Calculated properties

Task: estimate the hybrid DFT (HSE06) result for nickel replacing aluminum in wurtzite AlN (charge +1, spin 1, about C3v symmetry, nucleus: Al with 4 N at 1.88 to 1.90 Å, 3.14 Å from the atom with the most spin, mean of 6 alike) (remark: may be spin-contaminated; the isotropic part lacks core polarization).
Answer: a_iso(²⁷Al) 2.14 MHz and ²⁷Al dipolar hyperfine coupling b (A_∥ = a_iso + 2b) 1.00 MHz

Q: What does harmonic transition-state theory on optB88-vdW//rev-vdW-DF2 give for the reaction Rh(C2H4)2(Cp)* → Rh(cyclo[CCHCHCHCH])(C2H4)2* + H* on Rh(211) precovered with 7.3 CO per nm² (slab cell with a surface area of 1.78 nm²) (remark: the same calculation in rev-vdW-DF2 missed its lab check on clean surfaces' barriers; may be too fast, as any rise to the separated fragments isn't counted)?
A: The log10 of the reactive sticking probability at 300 °C, assuming no blocking by the layer is 0.0.

Task: estimate the rev-vdW-DF2 result for CHNH* → HCN* + H* on Al/Cu-terminated η2-CuAl(001) (axes b < c < a).
Answer: N–H distance in the transition state, breaking bond 1.51 angstrom, imaginary frequency of the transition state (magnitude, rigid slab) 1087 cm^-1, net charge on the adsorbate at the saddle point (Bader partitioning) -1.33 e and ZPE(TS) − ZPE(reactant state) -0.23 eV

Task: estimate the rev-vdW-DF2 result for an ordered monolayer of the alcohol C10H5F17O (R-OH → RO* + ½ H2, R = 1H,1H,2H,2H-perfluorodecyl) on Ni(111) (clean surface) (remark: this kind of calculation missed its lab check).
Answer: grafting density giving the lowest per-molecule energy (of 2.4, 2.75 and 3.21) 2.40 molecules/nm²

Task: estimate the HSE06 ΔSCF on r2SCAN+rVV10 geometries result for a C atom (in C2H5; bonded to 2 H and C, and to Ga of the surface) of reacted GaEt3 (split into C4H10Ga (on As) and C2H5 (on Ga)) on bare GaAs (110) substrate (0.74 nm⁻² coverage) (remark: its lab check passed, but had no case like this; other products may be lower).
Answer: BE(C 1s) relative to E_vac of the surface prior to adsorption (single-line experimental calibration) 288.09 eV

Q: What does DFT (r2SCAN) give for Si3Ge:P (host space group P-4m2, [P] = 1.9×10²⁰ cm⁻³, 0.521% of Si sites) (ordered alloy, periodic array of neutral dopants, site next to 4 Si, undoped r2SCAN lattice, site symmetry -42m, no SOC) (remark: not checked against measurements; another form is close in energy, and other methods may prefer it)?
A: The number of delocalised electrons contributed per dopant is 1.

Task: estimate the hybrid DFT (HSE06) result for an O atom in an interstitial position near the boundary between orthorhombic Hf0.5Zr0.5O2(100) and amorphous SiO2 (z = 4.4 Å into a-SiO2 (z = 0 at interface 1), nearest bonded atoms 2 Si at q = 0 and 2 Si at q = -2) (remark: one site in one model; the defect moves or rebonds away from this site; this method missed its lab check).
Answer: isotropic HFCC (17O) of the atom with the largest spin population, charge state -1 -44.8 MHz

Q: What does r2SCAN on r2SCAN+rVV10 geometries give for reacted AsH3 (split into AsH2 (on Si) and H (on Si)) on bare Si0.5Ge0.5(100), with buckled dimers (p(2×2)) (coverage 0.82 per nm²) (remark: one random arrangement of the alloy; other products may be lower)?
A: The ΔVL on adsorption with respect to the adsorbate-free substrate is 0.02 eV.

Q: What does r2SCAN+rVV10 give for α-quartz SiO2(10-10) with 7.6 vicinal silanols per nm², after adsorbing 0.8 HF per nm² (1.31 nm² cell) (remark: from a provisional projection)?
A: The avg. ICOHP (Si–O back bonds, intact), before modification, surface Si binding 1 added F is -9.12 eV and the ICOHP_avg,after of retained Si–O back bonds for surface Si coordinated by 1 added F is -9.32 eV.

Q: What does transition-state theory with Eckart tunneling on r2SCAN-D4//ωB97X-D3(BJ) give for the gas-phase reaction SiBr2I2 + HI → SiBrI3 + HBr (remark: the same calculation in ωB97M-V missed its lab check on rates)?
A: The decadic logarithm of the reaction rate constant in cm³ per molecule per second at 100 °C in the high-pressure limit is -35.5, the decadic logarithm of the reaction rate constant in cm³ per molecule per second at 200 °C in the high-pressure limit is -30.9, the decadic logarithm of the reaction rate constant in cm³ per molecule per second at 300 °C in the high-pressure limit is -27.8 and the decadic logarithm of the reaction rate constant in cm³ per molecule per second at 400 °C in the high-pressure limit is -25.6.

Q: What does TASK give for a Ga vacancy near the interface of HfO2 on GaAs(110) (7.1 Å into the GaAs from interface 2, the lower (110) face of GaAs against HfO2, at a site bonded to 4 As) (remark: one site in one model; a metastable level in HSE06; the defect moves or rebonds away from this site; the same calculation in HSE06 missed its lab check)?
A: The Fermi level position above the GaAs VBM where the stable charge state changes between +3 and +2 is 0.18 eV, the Fermi level position above the GaAs VBM where the stable charge state changes between +1 and 0 is 0.73 eV and the Fermi level position above the GaAs VBM where the stable charge state changes between +1 and -1 is 0.21 eV.

Task: estimate the B3LYP-D4/C-PCM with no outer waters result for [Ca(C2H3O2)(OH)(H2O)4](aq) (distorted capped octahedral, singlet, ligand bound by 2 carboxyl O; ligand, in any protonation state: acetate).
Answer: harmonic wavenumber of the highest-frequency mode 3855 cm^-1

Q: What does ωB97X-D3(BJ) give for an intermediate of the gas-phase silylation Mo(N(CH3)2)4 + SiH2Cl2 → Mo(N(CH3)2)3(SiHCl2) + HN(CH3)2 (total spin 0, its only reacting bonds being the reactant-side Mo-N and the product-side H-N)?
A: The S − S(separated reactants) at 298 K and 1 bar is -163.9 J/(mol K), the length of the additional Mo-Cl bond between the two reactants is 2.71 angstrom, the Mayer bond order of the extra molybdenum–chlorine bond connecting the two reactant fragments is 0.47 and the sum of Hirshfeld charges on the atoms of the first reactant is 0.40 e.

Task: estimate the optB86b-vdW on r2SCAN geometries result for Ni on Hf's site in HfC in Fm-3m (rich limits set by the pure elements or spontaneous vacancies, ignoring other compounds) (remark: not checked against measurements).
Answer: solution energy of Ni under Hf-rich conditions, relative to bulk Ni 5.21 eV and solution energy of Ni under C-rich conditions, relative to bulk Ni 3.79 eV

Q: What does DFT (r2SCAN) give for an In atom (bonded to 5 O; 2.36 Å from the defect) at an O vacancy (charge +2; the missing O was bonded to 1 In, 1 Ga and 2 Zn; nearest metals Zn at 1.5 Å, Ga at 2.3 Å, In at 2.4 Å, Ga at 3.2 Å and Zn at 3.3 Å) in InGaZnO4 (amorphous, low density, 5.53 g/cm³) (remark: such values missed their lab check, which had only other elements; a learned potential made the glass)?
A: The ¹¹⁵In quadrupolar coupling constant C_Q is 384 MHz and the asymmetry parameter η of the electric field gradient tensor is 0.28.

Task: estimate the r2SCAN+rVV10 result for the Ga2In≡As• dangling-bond center near the Al2O3/In0.5Ga0.5As(110) interface (1.0 Å into the In0.5Ga0.5As from interface 1, the upper (110) face of In0.5Ga0.5As against Al2O3, total charge 0, reaction: As• + H2O → As-OH + H) (remark: one path at one site in one model; the released atom ends up bonded, not free; an end point may not be fully relaxed; the path dips below its start; not checked against measurements).
Answer: E_FS − E_IS 1.13 eV

Task: estimate the r2SCAN+rVV10//rev-vdW-DF2 result for the reaction 3/2 [RhCl(CO)2]2(g) + 11/6 Si3H8(g) → Rh3Si4(s) + 3/2 SiCl2(g) + 6 CO(g) + 22/3 H2(g) (remark: this method missed its lab check, putting depositions too far uphill).
Answer: electronic energy of reaction -0.66 eV

Task: estimate the HSE06 (relaxed in HSE06) result for amorphous indium tin oxide (In:Sn = 5:1 in atomic ratio) with interstitial hydrogen (E_F at CBM, ½H2 as reference state, 155-atom structure no. 1) (remark: a learned potential made the glass; not checked against measurements).
Answer: formation energy at the most stable site in charge state +1 -1.77 eV and formation energy E_f at the most favorable site for charge -1, with the -1 state restricted to the hydride 1.19 eV

Task: estimate the HSE06 on r2SCAN geometries result for Si-site In impurity at the Lomer edge dislocation with C core in SiC in No. 216 (Burgers vector 1/2⟨110⟩, line along ⟨110⟩, glide plane (001), core structure: 5/7 ring, one defect per 12.3 Å of line) (remark: not checked against measurements; the crystal between the cell's cores is strongly sheared).
Answer: most stable charge state at the dislocation core with the Fermi level at mid-gap -1 e, most stable charge state in the bulk with the Fermi level at mid-gap -1 e, (+1/0) transition level above the bulk valence band maximum for the defect in bulk material 0.03 eV and (0/-1) transition level above the bulk valence band maximum for the defect in bulk material 0.47 eV

Q: What does r2SCAN ΔSCF on r2SCAN+rVV10 geometries give for a Pt atom (bonded to 7 C) of intact adsorbed Pt(MeCp)Me3 on adsorbate-free Co (0001) facet (1.19 nm⁻² coverage) (remark: its lab check passed, but had no case like this; its calibration, in a metal, may not carry over; at best metastable, as a reacted form is lower; a charge-transfer final state, so the main line may lie higher; less sure for a transition metal in a compound)?
A: The binding energy of the Pt 4f7/2 photoemission line (zero at the Fermi level, calibrated using one measured line) is 73.51 eV.

Q: What does transition-state theory on r2SCAN+rVV10 give for an isolated Al adatom on Cu(110) under 3% biaxial compressive strain (remark: not checked against measurements; the adatom is metastable, as it's lower once it enters or rearranges the surface; the prefactor is assumed, and may be tenfold off)?
A: The rate constant k_hop(25 °C) per path, easiest direction is 2.5e+10 s⁻¹, the rate constant k_hop(100 °C) per path, easiest direction is 7.8e+10 s⁻¹ and the rate constant k_hop(250 °C) per path, easiest direction is 2.9e+11 s⁻¹.

Task: estimate the DFT (r2SCAN) result for an added boron atom in amorphous Ti60Ni40 (strongest binding site per cell, averaged across cells) (remark: a most stable site has a host atom moved to another place, and a lower one may have been missed; a learned potential made the glass).
Answer: distance from B to the nearest host atom 2.09 angstrom and nearest-neighbour count of B 8.7

Task: estimate the HSE06 ΔSCF on r2SCAN+rVV10 geometries result for an O atom (bonded to C; accepting an H bond from O) of intact adsorbed hexafluoroacetylacetone (enol) on bare MgO (100) substrate (0.71 nm⁻² coverage) (remark: not checked against measurements; at best metastable, as a reacted form is lower; a bond of the surface opens).
Answer: core-level O 1s binding-energy shift relative to O bonded to C in gaseous Hhfac -3.35 eV

Q: What does DFT (r2SCAN) give for Ti-doped polar orthorhombic HfO2 (Pca2₁) with Ti on 6.25% of cation sites (polar-phase (111) in-plane lattice, ε_∥ = -2%, this phase in its lowest-energy epitaxial orientation, single quasirandom Hf30Ti2O64 supercell) (remark: not checked against measurements)?
A: The energy above the polar Pca2_1 film is -0.4 meV per formula unit.